With r²SCAN, we obtain for Hf in Al at 800 K a solute misfit volume of 7.57 Å³.